Relaxed structures from a DFT study of Si2H6 adsorbed on Si-terminated tetragonal WSi2(112) precovered with 14.5 Si per nm²

They can include metastable forms and reference structures, such as a clean host or a free molecule. Learned potentials proposed many of the starting structures, and made any amorphous part.

A slab (H6Si80W24), relaxed in rev-vdW-DF2 with the first 48 atoms held:
110
Lattice="12.8777 0 0 -3.2607 9.6582 0 0 0 27.5" pbc="T T F"
Si 3.079 3.092 6
Si 9.518 3.092 6
Si -0.154 6.311 6
Si 6.285 6.311 6
Si 3.051 9.531 6
Si 9.49 9.531 6
Si 5.51 2.3 6.67
Si 11.949 2.3 6.67
Si 2.276 5.519 6.67
Si 8.715 5.519 6.67
Si -0.957 8.739 6.67
Si 5.482 8.739 6.67
W 1.479 1.485 7.322
W 7.918 1.485 7.322
W 4.685 4.705 7.322
W 11.124 4.705 7.322
W 1.451 7.924 7.322
W 7.89 7.924 7.322
Si 3.887 0.671 7.973
Si 10.326 0.671 7.973
Si 0.654 3.89 7.973
Si 7.093 3.89 7.973
Si 3.86 7.109 7.973
Si 10.299 7.109 7.973
Si 3.085 3.098 8.643
Si 9.524 3.098 8.643
Si -0.148 6.317 8.643
Si 6.29 6.317 8.643
Si 3.057 9.537 8.643
Si 9.496 9.537 8.643
W 5.493 2.283 9.294
W 11.932 2.283 9.294
W 2.26 5.503 9.294
W 8.699 5.503 9.294
W -0.973 8.722 9.294
W 5.465 8.722 9.294
Si 1.462 1.468 9.946
Si 7.901 1.468 9.946
Si 4.668 4.688 9.946
Si 11.107 4.688 9.946
Si 1.435 7.907 9.946
Si 7.874 7.907 9.946
Si 3.893 0.676 10.616
Si 10.332 0.676 10.616
Si 0.66 3.896 10.616
Si 7.099 3.896 10.616
Si 3.866 7.115 10.616
Si 10.304 7.115 10.616
W 3.085 3.094 11.334
W 9.518 3.091 11.271
W -0.17 6.319 11.289
W 6.29 6.316 11.324
W 3.049 9.517 11.284
W 9.492 9.533 11.254
Si 5.502 2.265 11.88
Si 11.92 2.291 11.908
Si 2.258 5.498 11.934
Si 8.709 5.512 11.896
Si -1.01 8.723 11.918
Si 5.471 8.717 11.906
Si 7.941 8.003 12.547
Si 1.454 1.466 12.62
Si 4.665 4.692 12.646
Si 7.929 1.462 12.66
Si 11.097 4.703 12.666
Si 1.42 7.937 12.671
W 3.904 0.692 13.231
W 10.353 0.695 13.244
W 0.639 3.918 13.235
W 7.12 3.866 13.176
W 3.843 7.127 13.274
W 10.287 7.121 13.324
Si -0.241 6.336 13.845
Si 9.537 3.123 13.86
Si 6.281 6.207 13.914
Si 3.03 9.539 13.883
Si 2.958 2.979 13.981
Si -0.489 1.833 14.405
Si 5.446 2.479 14.464
Si 8.644 5.488 14.485
Si 5.39 9.013 14.479
Si -1.23 9.077 14.517
Si 1.981 5.914 14.559
Si 8.611 8.625 14.857
Si -0.621 4.064 15.607
Si 4.684 6.091 15.682
Si 4.603 0.376 15.781
Si 9.556 1.469 15.792
Si 7.657 3.221 15.777
Si 10.727 5.99 15.794
Si 3.28 8.067 16.036
Si 3.87 3.863 16.058
Si 7.05 7.164 16.095
Si 0.154 0.509 16.279
Si 1.584 4.542 16.56
Si -0.662 7.555 16.796
Si 2.386 0.156 16.949
Si 5.563 2.343 16.921
Si 8.534 5.342 16.896
Si 5.426 8.951 16.878
Si 11.526 2.23 17.005
Si 1.542 6.8 17.084
H -1.334 5.379 18.575
H 9.048 2.649 18.844
H -0.234 3.697 19.928
Si -1.423 4.598 19.853
Si 9.432 3.416 20.068
H 8.328 4.366 20.404
H -1.336 5.583 20.978
H 9.584 2.446 21.197

A slab (H6Si80W24), relaxed in rev-vdW-DF2 with the first 48 atoms held:
110
Lattice="12.8777 0 0 -3.2607 9.6582 0 0 0 27.5" pbc="T T F"
Si 3.079 3.092 6
Si 9.518 3.092 6
Si -0.154 6.311 6
Si 6.285 6.311 6
Si 3.051 9.531 6
Si 9.49 9.531 6
Si 5.51 2.3 6.67
Si 11.949 2.3 6.67
Si 2.276 5.519 6.67
Si 8.715 5.519 6.67
Si -0.957 8.739 6.67
Si 5.482 8.739 6.67
W 1.479 1.485 7.322
W 7.918 1.485 7.322
W 4.685 4.705 7.322
W 11.124 4.705 7.322
W 1.451 7.924 7.322
W 7.89 7.924 7.322
Si 3.887 0.671 7.973
Si 10.326 0.671 7.973
Si 0.654 3.89 7.973
Si 7.093 3.89 7.973
Si 3.86 7.109 7.973
Si 10.299 7.109 7.973
Si 3.085 3.098 8.643
Si 9.524 3.098 8.643
Si -0.148 6.317 8.643
Si 6.29 6.317 8.643
Si 3.057 9.537 8.643
Si 9.496 9.537 8.643
W 5.493 2.283 9.294
W 11.932 2.283 9.294
W 2.26 5.503 9.294
W 8.699 5.503 9.294
W -0.973 8.722 9.294
W 5.465 8.722 9.294
Si 1.462 1.468 9.946
Si 7.901 1.468 9.946
Si 4.668 4.688 9.946
Si 11.107 4.688 9.946
Si 1.435 7.907 9.946
Si 7.874 7.907 9.946
Si 3.893 0.676 10.616
Si 10.332 0.676 10.616
Si 0.66 3.896 10.616
Si 7.099 3.896 10.616
Si 3.866 7.115 10.616
Si 10.304 7.115 10.616
W 9.487 9.531 11.236
W 3.085 3.093 11.332
W 9.516 3.084 11.258
W -0.157 6.323 11.276
W 6.28 6.318 11.335
W 3.044 9.515 11.306
Si 5.512 2.258 11.896
Si 11.925 2.279 11.915
Si 2.258 5.501 11.918
Si 8.715 5.508 11.89
Si -1.03 8.748 11.934
Si 5.47 8.713 11.921
Si 1.438 1.462 12.597
Si 4.695 4.712 12.627
Si 11.102 4.68 12.646
Si 7.953 7.995 12.566
Si 7.927 1.461 12.685
Si 1.423 7.932 12.677
W 10.364 0.702 13.232
W 0.648 3.91 13.2
W 7.142 3.874 13.188
W 10.32 7.098 13.244
W 3.87 0.708 13.258
W 3.835 7.117 13.322
Si 9.566 3.119 13.849
Si -0.206 6.251 13.815
Si 6.34 6.228 13.944
Si 3.016 9.521 13.931
Si 2.97 3.073 13.977
Si -0.502 1.838 14.469
Si 5.432 2.586 14.481
Si 8.747 5.499 14.487
Si -0.833 8.563 14.534
Si 5.387 9.058 14.488
Si 2.066 5.701 14.582
Si 8.84 8.76 14.77
Si 2.679 1.245 15.601
Si -0.472 4.123 15.656
Si 4.788 6.013 15.716
Si 9.668 1.47 15.801
Si 7.778 3.299 15.79
Si -2.032 6.101 15.839
Si 4.931 0.455 15.973
Si 7.205 7.252 16.036
Si 3.439 7.93 16.05
Si 3.805 3.855 16.169
Si 0.47 0.531 16.313
Si 1.323 7.014 16.74
Si 1.59 4.721 16.834
Si 5.693 2.524 16.942
Si 8.653 5.4 16.909
Si -0.87 8.051 16.895
Si 5.531 8.958 16.886
Si 11.702 2.218 16.983
H 2.824 1.786 18.469
H 2.039 8.771 18.663
Si 3.068 1.151 19.802
H 6.269 0.92 19.95
Si 1.848 9.642 19.873
H 1.928 0.241 20.119
H 3.12 2.237 20.829
H 1.867 8.749 21.072

A slab (H6Si80W24), relaxed in rev-vdW-DF2 with the first 48 atoms held:
110
Lattice="12.8777 0 0 -3.2607 9.6582 0 0 0 27.5" pbc="T T F"
Si 3.079 3.092 6
Si 9.518 3.092 6
Si -0.154 6.311 6
Si 6.285 6.311 6
Si 3.051 9.531 6
Si 9.49 9.531 6
Si 5.51 2.3 6.67
Si 11.949 2.3 6.67
Si 2.276 5.519 6.67
Si 8.715 5.519 6.67
Si -0.957 8.739 6.67
Si 5.482 8.739 6.67
W 1.479 1.485 7.322
W 7.918 1.485 7.322
W 4.685 4.705 7.322
W 11.124 4.705 7.322
W 1.451 7.924 7.322
W 7.89 7.924 7.322
Si 3.887 0.671 7.973
Si 10.326 0.671 7.973
Si 0.654 3.89 7.973
Si 7.093 3.89 7.973
Si 3.86 7.109 7.973
Si 10.299 7.109 7.973
Si 3.085 3.098 8.643
Si 9.524 3.098 8.643
Si -0.148 6.317 8.643
Si 6.29 6.317 8.643
Si 3.057 9.537 8.643
Si 9.496 9.537 8.643
W 5.493 2.283 9.294
W 11.932 2.283 9.294
W 2.26 5.503 9.294
W 8.699 5.503 9.294
W -0.973 8.722 9.294
W 5.465 8.722 9.294
Si 1.462 1.468 9.946
Si 7.901 1.468 9.946
Si 4.668 4.688 9.946
Si 11.107 4.688 9.946
Si 1.435 7.907 9.946
Si 7.874 7.907 9.946
Si 3.893 0.676 10.616
Si 10.332 0.676 10.616
Si 0.66 3.896 10.616
Si 7.099 3.896 10.616
Si 3.866 7.115 10.616
Si 10.304 7.115 10.616
W 3.084 3.093 11.334
W 9.518 3.091 11.271
W -0.17 6.319 11.289
W 6.29 6.316 11.324
W 3.049 9.517 11.284
W 9.492 9.533 11.254
Si 5.502 2.265 11.88
Si 11.92 2.291 11.907
Si 2.257 5.497 11.934
Si 8.709 5.512 11.896
Si -1.01 8.723 11.917
Si 5.471 8.717 11.906
Si 7.941 8.003 12.547
Si 1.454 1.466 12.62
Si 4.665 4.692 12.646
Si 7.93 1.461 12.66
Si 11.097 4.703 12.666
Si 1.421 7.937 12.671
W 3.904 0.692 13.231
W 10.353 0.695 13.243
W 0.638 3.918 13.235
W 7.12 3.867 13.176
W 3.843 7.127 13.273
W 10.288 7.122 13.324
Si -0.241 6.335 13.846
Si 9.537 3.122 13.86
Si 6.281 6.207 13.914
Si 3.03 9.539 13.883
Si 2.957 2.979 13.982
Si -0.488 1.832 14.405
Si 5.445 2.481 14.463
Si 8.647 5.487 14.484
Si 5.39 9.014 14.479
Si -1.23 9.076 14.516
Si 1.982 5.913 14.558
Si 8.612 8.626 14.857
Si -0.617 4.065 15.608
Si 4.684 6.092 15.681
Si 4.605 0.377 15.781
Si 9.56 1.47 15.793
Si 7.658 3.22 15.776
Si 10.729 5.991 15.796
Si 3.282 8.069 16.037
Si 3.869 3.864 16.059
Si 7.05 7.166 16.093
Si 0.15 0.511 16.282
Si 1.585 4.547 16.563
Si -0.665 7.56 16.8
Si 2.385 0.161 16.945
Si 5.564 2.345 16.921
Si 8.532 5.341 16.892
Si 5.428 8.954 16.878
Si 11.527 2.235 17.012
Si 1.54 6.806 17.084
H -1.143 5.145 18.583
H 8.889 2.778 18.836
Si 10.935 5.094 19.849
H 10.067 6.309 19.898
Si 9.667 3.123 20.066
H 10.551 1.973 20.419
H -0.975 5.162 20.989
H 8.695 3.332 21.185

A slab (H6Si80W24), relaxed in rev-vdW-DF2 with the first 48 atoms held:
110
Lattice="12.8777 0 0 -3.2607 9.6582 0 0 0 27.5" pbc="T T F"
Si 3.079 3.092 6
Si 9.518 3.092 6
Si -0.154 6.311 6
Si 6.285 6.311 6
Si 3.051 9.531 6
Si 9.49 9.531 6
Si 5.51 2.3 6.67
Si 11.949 2.3 6.67
Si 2.276 5.519 6.67
Si 8.715 5.519 6.67
Si -0.957 8.739 6.67
Si 5.482 8.739 6.67
W 1.479 1.485 7.322
W 7.918 1.485 7.322
W 4.685 4.705 7.322
W 11.124 4.705 7.322
W 1.451 7.924 7.322
W 7.89 7.924 7.322
Si 3.887 0.671 7.973
Si 10.326 0.671 7.973
Si 0.654 3.89 7.973
Si 7.093 3.89 7.973
Si 3.86 7.109 7.973
Si 10.299 7.109 7.973
Si 3.085 3.098 8.643
Si 9.524 3.098 8.643
Si -0.148 6.317 8.643
Si 6.29 6.317 8.643
Si 3.057 9.537 8.643
Si 9.496 9.537 8.643
W 5.493 2.283 9.294
W 11.932 2.283 9.294
W 2.26 5.503 9.294
W 8.699 5.503 9.294
W -0.973 8.722 9.294
W 5.465 8.722 9.294
Si 1.462 1.468 9.946
Si 7.901 1.468 9.946
Si 4.668 4.688 9.946
Si 11.107 4.688 9.946
Si 1.435 7.907 9.946
Si 7.874 7.907 9.946
Si 3.893 0.676 10.616
Si 10.332 0.676 10.616
Si 0.66 3.896 10.616
Si 7.099 3.896 10.616
Si 3.866 7.115 10.616
Si 10.304 7.115 10.616
W 9.487 9.532 11.237
W 3.085 3.093 11.331
W 9.516 3.084 11.258
W -0.157 6.323 11.275
W 6.28 6.318 11.335
W 3.044 9.515 11.305
Si 5.512 2.258 11.897
Si 11.925 2.279 11.914
Si 2.258 5.501 11.918
Si 8.715 5.509 11.891
Si -1.03 8.748 11.935
Si 5.47 8.713 11.921
Si 1.439 1.463 12.596
Si 4.695 4.712 12.627
Si 11.102 4.68 12.647
Si 7.953 7.995 12.567
Si 7.927 1.461 12.684
Si 1.423 7.932 12.677
W 10.363 0.702 13.231
W 0.648 3.91 13.2
W 7.141 3.874 13.188
W 10.32 7.097 13.245
W 3.871 0.708 13.257
W 3.834 7.117 13.322
Si 9.564 3.119 13.85
Si -0.207 6.249 13.815
Si 6.341 6.228 13.945
Si 3.015 9.521 13.93
Si 2.97 3.071 13.977
Si -0.504 1.841 14.466
Si 5.434 2.584 14.483
Si 8.749 5.497 14.488
Si -0.83 8.561 14.535
Si 5.387 9.058 14.488
Si 2.066 5.7 14.581
Si 8.837 8.758 14.77
Si 2.679 1.242 15.6
Si -0.473 4.122 15.656
Si 4.786 6.011 15.714
Si 9.666 1.47 15.802
Si 7.775 3.298 15.791
Si -2.03 6.103 15.842
Si 4.931 0.453 15.973
Si 7.206 7.252 16.036
Si 3.439 7.929 16.052
Si 3.808 3.853 16.168
Si 0.465 0.537 16.303
Si 1.327 7.004 16.734
Si 1.591 4.713 16.833
Si 5.692 2.518 16.949
Si 8.653 5.4 16.909
Si -0.858 8.05 16.896
Si 5.532 8.957 16.886
Si 11.7 2.22 16.985
H 2.771 1.761 18.404
H 2.051 9.068 18.575
Si 2.796 1.074 19.734
H 1.488 0.387 19.943
Si 1.331 9.21 19.885
H 0.855 7.854 20.292
H 2.961 2.126 20.784
H 5.594 0.03 20.887

A slab (H6Si80W24), relaxed in rev-vdW-DF2 with the first 48 atoms held:
110
Lattice="12.8777 0 0 -3.2607 9.6582 0 0 0 27.5" pbc="T T F"
Si 3.079 3.092 6
Si 9.518 3.092 6
Si -0.154 6.311 6
Si 6.285 6.311 6
Si 3.051 9.531 6
Si 9.49 9.531 6
Si 5.51 2.3 6.67
Si 11.949 2.3 6.67
Si 2.276 5.519 6.67
Si 8.715 5.519 6.67
Si -0.957 8.739 6.67
Si 5.482 8.739 6.67
W 1.479 1.485 7.322
W 7.918 1.485 7.322
W 4.685 4.705 7.322
W 11.124 4.705 7.322
W 1.451 7.924 7.322
W 7.89 7.924 7.322
Si 3.887 0.671 7.973
Si 10.326 0.671 7.973
Si 0.654 3.89 7.973
Si 7.093 3.89 7.973
Si 3.86 7.109 7.973
Si 10.299 7.109 7.973
Si 3.085 3.098 8.643
Si 9.524 3.098 8.643
Si -0.148 6.317 8.643
Si 6.29 6.317 8.643
Si 3.057 9.537 8.643
Si 9.496 9.537 8.643
W 5.493 2.283 9.294
W 11.932 2.283 9.294
W 2.26 5.503 9.294
W 8.699 5.503 9.294
W -0.973 8.722 9.294
W 5.465 8.722 9.294
Si 1.462 1.468 9.946
Si 7.901 1.468 9.946
Si 4.668 4.688 9.946
Si 11.107 4.688 9.946
Si 1.435 7.907 9.946
Si 7.874 7.907 9.946
Si 3.893 0.676 10.616
Si 10.332 0.676 10.616
Si 0.66 3.896 10.616
Si 7.099 3.896 10.616
Si 3.866 7.115 10.616
Si 10.304 7.115 10.616
W 3.084 3.093 11.333
W 9.518 3.091 11.271
W -0.17 6.319 11.287
W 6.29 6.316 11.326
W 3.049 9.517 11.284
W 9.492 9.533 11.254
Si 5.502 2.265 11.879
Si 11.92 2.29 11.909
Si 2.258 5.497 11.934
Si 8.709 5.513 11.896
Si -1.009 8.722 11.916
Si 5.471 8.717 11.907
Si 1.453 1.466 12.62
Si 4.665 4.692 12.648
Si 7.941 8.004 12.55
Si 7.929 1.461 12.66
Si 11.097 4.703 12.667
Si 1.422 7.936 12.669
W 3.904 0.691 13.227
W 10.352 0.697 13.245
W 0.638 3.917 13.234
W 7.119 3.867 13.177
W 3.844 7.126 13.275
W 10.29 7.125 13.325
Si -0.24 6.334 13.843
Si 9.535 3.122 13.861
Si 6.285 6.206 13.917
Si 3.032 9.537 13.884
Si 2.957 2.979 13.98
Si -0.494 1.84 14.412
Si 5.446 2.471 14.457
Si 8.657 5.481 14.486
Si 5.394 9.012 14.481
Si -1.237 9.084 14.511
Si 1.98 5.913 14.558
Si 8.614 8.634 14.861
Si -0.617 4.069 15.614
Si 4.69 6.086 15.687
Si 4.598 0.366 15.775
Si 9.552 1.475 15.798
Si 7.649 3.221 15.775
Si 10.74 5.998 15.801
Si 3.29 8.064 16.036
Si 3.864 3.859 16.053
Si 7.061 7.166 16.093
Si 0.126 0.529 16.303
Si 1.585 4.549 16.564
Si -0.661 7.577 16.808
Si 2.372 0.177 16.928
Si 5.554 2.332 16.906
Si 8.547 5.345 16.893
Si 5.432 8.948 16.88
Si 11.501 2.259 17.037
Si 1.538 6.81 17.075
H 5.796 5.291 18.565
H 8.221 2.483 18.79
Si 5.973 4.573 19.867
Si 7.974 3.338 19.992
H 4.789 3.684 20.073
H 9.141 4.25 20.182
H 5.99 5.598 20.957
H 7.878 2.438 21.184

A slab (H6Si80W24), relaxed in rev-vdW-DF2 with the first 48 atoms held:
110
Lattice="12.8777 0 0 -3.2607 9.6582 0 0 0 27.5" pbc="T T F"
Si 3.079 3.092 6
Si 9.518 3.092 6
Si -0.154 6.311 6
Si 6.285 6.311 6
Si 3.051 9.531 6
Si 9.49 9.531 6
Si 5.51 2.3 6.67
Si 11.949 2.3 6.67
Si 2.276 5.519 6.67
Si 8.715 5.519 6.67
Si -0.957 8.739 6.67
Si 5.482 8.739 6.67
W 1.479 1.485 7.322
W 7.918 1.485 7.322
W 4.685 4.705 7.322
W 11.124 4.705 7.322
W 1.451 7.924 7.322
W 7.89 7.924 7.322
Si 3.887 0.671 7.973
Si 10.326 0.671 7.973
Si 0.654 3.89 7.973
Si 7.093 3.89 7.973
Si 3.86 7.109 7.973
Si 10.299 7.109 7.973
Si 3.085 3.098 8.643
Si 9.524 3.098 8.643
Si -0.148 6.317 8.643
Si 6.29 6.317 8.643
Si 3.057 9.537 8.643
Si 9.496 9.537 8.643
W 5.493 2.283 9.294
W 11.932 2.283 9.294
W 2.26 5.503 9.294
W 8.699 5.503 9.294
W -0.973 8.722 9.294
W 5.465 8.722 9.294
Si 1.462 1.468 9.946
Si 7.901 1.468 9.946
Si 4.668 4.688 9.946
Si 11.107 4.688 9.946
Si 1.435 7.907 9.946
Si 7.874 7.907 9.946
Si 3.893 0.676 10.616
Si 10.332 0.676 10.616
Si 0.66 3.896 10.616
Si 7.099 3.896 10.616
Si 3.866 7.115 10.616
Si 10.304 7.115 10.616
W 9.49 9.535 11.231
W 3.086 3.095 11.301
W 9.51 3.078 11.255
W -0.151 6.332 11.319
W 6.284 6.316 11.322
W 3.041 9.513 11.318
Si 5.501 2.255 11.901
Si 11.917 2.277 11.904
Si 2.263 5.506 11.914
Si 8.717 5.496 11.887
Si -1.017 8.741 11.946
Si 5.468 8.712 11.92
Si 7.952 7.998 12.549
Si 1.448 1.491 12.572
Si 4.69 4.698 12.63
Si 7.912 1.453 12.699
Si 11.099 4.669 12.652
Si 1.436 7.95 12.691
W 10.357 0.695 13.228
W 0.655 3.917 13.176
W 7.133 3.872 13.195
W 10.302 7.089 13.236
W 3.857 0.729 13.272
W 3.858 7.104 13.324
Si 9.561 3.113 13.844
Si 6.339 6.247 13.917
Si -0.196 6.255 13.889
Si 2.974 3.104 13.972
Si 2.965 9.495 14.006
Si -0.517 1.904 14.431
Si 5.42 2.574 14.501
Si 2.24 5.535 14.519
Si 8.693 5.523 14.471
Si -1.16 8.843 14.498
Si 5.359 9.067 14.486
Si 8.792 8.714 14.765
Si 2.717 1.374 15.682
Si -0.369 4.132 15.676
Si 10.862 5.943 15.749
Si 4.871 5.978 15.741
Si 9.708 1.464 15.793
Si 7.785 3.282 15.796
Si 7.224 7.243 16.046
Si 4.846 0.361 16.134
Si 0.468 0.59 16.14
Si -0.148 7.444 16.081
Si 3.54 7.861 16.099
Si 3.786 3.886 16.294
Si 1.694 5.089 16.786
Si 5.679 2.491 16.936
Si 8.679 5.402 16.895
Si 5.589 8.947 16.876
Si 11.742 2.233 16.991
Si 1.704 7.42 17.564
H -1.835 8.131 18.258
H 1.99 2.211 18.641
H 3.865 0.858 19.375
Si -2.128 8.889 19.518
Si 2.43 1.186 19.64
H 9.288 9.198 19.552
H -1.789 8.001 20.673
H 2.317 1.785 21.004
